DFT results

- Zr4TaN5 (I4/mmm, No. 139): DFT-r2SCAN ρ 8.71 g/cm³, decomposition energy (negative if stable) 98 meV atom⁻¹, cohesive energy (E_coh) 7.20 eV atom⁻¹, electronic DOS g(EF) 0.32 per eV per atom
- GaVSi22O48 (C2): DFT-r2SCAN ρ 2.71 g/cm³, decomposition energy (negative if stable) 25 meV atom⁻¹, cohesive energy (E_coh) 6.36 eV atom⁻¹
- Ag5Ga6O12(10-1) slab (P21/m, No. 11): DFT-r2SCAN surface formation energy 0.79 J/m^2
- Co2NS4 (Pca21, No. 29): r2SCAN+rVV10 ρ 4.29 g/cm³, decomposition energy (negative if stable) 31 meV atom⁻¹, cohesive energy (E_coh) 4.28 eV atom⁻¹, electronic DOS g(EF) 0.25 per eV per atom